DFT results

When Hf2Zn3In3 [Pmmm] is calculated with r2SCAN, the mean Hf Bader volume is 16.2 Å3, the mean Zn Bader volume is 17.3 Å3 and the mean In Bader volume is 21.8 Å3.
We ran r²SCAN+rVV10 on InSn<sub>2</sub>Se<sub>4</sub> (indium tin selenide) [No. 122] and found that its mean In Bader volume is 19.9 Å3, its mean Sn Bader volume is 21.5 Å3 and its mean Se Bader volume is 33.2 Å3.
We ran r²SCAN+rVV10 on Ag3SbTe3 [R-3] and found that its mean Ag Bader volume is 21.4 Å3, its mean Sb Bader volume is 24.7 Å3 and its mean Te Bader volume is 33.7 Å3.
We ran r²SCAN+rVV10 on Ba<sub>2</sub>Sr<sub>3</sub>Sb<sub>4</sub> (barium strontium antimonide) [No. 14] and found that its mean Ba Bader volume is 30.5 Å3, its mean Sr Bader volume is 21.7 Å3 and its mean Sb Bader volume is 51.7 Å3.
We ran r²SCAN+U on Ca<sub>2</sub>MnVO<sub>6</sub> (calcium manganese vanadium oxide) [No. 11] and found that its mean Ca Bader volume is 11.1 Å3, its mean Mn Bader volume is 7.7 Å3, its mean V Bader volume is 6.1 Å3 and its mean O Bader volume is 12.1 Å3.
We ran r²SCAN+rVV10 on K10O3Br4 [I4/mmm] and found that its mean K Bader volume is 22.2 Å3, its mean O Bader volume is 20.3 Å3 and its mean Br Bader volume is 49.0 Å3.
We ran r²SCAN+rVV10 on OsBr<sub>3</sub>Cl [No. 9] and found that its mean Os Bader volume is 15.1 Å3, its mean Br Bader volume is 30.1 Å3 and its mean Cl Bader volume is 29.0 Å3.
When shandite-type Sn<sub>2</sub>Ni<sub>3</sub>S<sub>2</sub> [No. 166] is calculated with r2SCAN, the mean Ni Bader volume is 12.0 Å3, the mean Sn Bader volume is 19.8 Å3 and the mean S Bader volume is 19.2 Å3.
We ran r2SCAN on MnNaSeS [No. 59] and found that its mean Na Bader volume is 9.2 Å3, its mean Mn Bader volume is 11.1 Å3, its mean Se Bader volume is 34.4 Å3 and its mean S Bader volume is 26.2 Å3.
We ran r²SCAN+rVV10 on BaCeP2 [R-3m] and found that its mean Ba Bader volume is 27.9 Å3, its mean Ce Bader volume is 20.4 Å3 and its mean P Bader volume is 33.3 Å3.
When AgMg5S6 [C2/m] is calculated with r2SCAN, the mean Ag Bader volume is 16.6 Å3, the mean Mg Bader volume is 5.7 Å3 and the mean S Bader volume is 28.3 Å3.
When Tl<sub>2</sub>TiW<sub>3</sub>O<sub>12</sub> (thallium titanium tungsten oxide) [No. 166] is calculated with r2SCAN, the mean Tl Bader volume is 32.9 Å3, the mean Ti Bader volume is 6.8 Å3, the mean W Bader volume is 8.5 Å3 and the mean O Bader volume is 14.1 Å3.
We ran r²SCAN+rVV10 on Na2HgSnI6 [R3] and found that its mean Na Bader volume is 10.1 Å3, its mean Hg Bader volume is 30.5 Å3, its mean Sn Bader volume is 26.7 Å3 and its mean I Bader volume is 51.8 Å3.
When BiMnVO<sub>5</sub> (bismuth manganese vanadium oxide) [No. 2] is calculated with r²SCAN+U, the mean Bi Bader volume is 19.4 Å3, the mean Mn Bader volume is 10.0 Å3, the mean V Bader volume is 7.6 Å3 and the mean O Bader volume is 14.6 Å3.
When Pd8Ga2Si [C2/m] is calculated with r2SCAN, the mean Pd Bader volume is 16.5 Å3, the mean Ga Bader volume is 11.3 Å3 and the mean Si Bader volume is 9.8 Å3.
When Ni2As2O7 [P1] is calculated with r²SCAN+U, the mean Ni Bader volume is 9.4 Å3, the mean As Bader volume is 7.3 Å3 and the mean O Bader volume is 13.3 Å3.